Calculated properties

Task: estimate the r2SCAN+rVV10 result for Mo(C₆H₆)₂ on θ = 0.5 ML O (threefold hollows, 2×1) on Mo(110) (molecular adsorption, coverage 0.89 nm⁻²) (remark: at best metastable, as a reacted form is lower in r2SCAN+rVV10).
Answer: shortest nonbonded distance from H of the adsorbed species to Mo of the substrate surface 2.70 Å

Task: estimate the r2SCAN+rVV10 result for HF/freestanding 1L-MoS₂ with V_S in the top S plane at a concentration of 1 per 16 sites of that plane (molecular adsorption, coverage 0.72 nm⁻²).
Answer: shortest nonbonded distance from H of the adsorbed species to Mo of the substrate surface 3.04 Å and largest F-H bond length change, adsorbed minus free molecule 0.013 Å